Calculated properties

r2SCAN+rVV10 gives the reaction B-C + HF → B-F + H-C of one molecule with one B-C bond in a-SiBCN (8 at.% H, Si28B24N54C8H10 supercell) (at one 1.61 Å bond picked as typical, with the attacked B bonded to 2 N and 1 C, and the leaving C to 1 B and 3 Si at angles of 102°, 110° and 132° to the bond, in the product) (remark: the glass is a bond-switching model) an attacked-B Bader charge of 2.34 e, a Bader effective charge of the departing C atom of -2.12 e, a q_Bader(F of the molecule) of -0.86 e and a partial charge (Bader) on the transferred H of 0.01 e.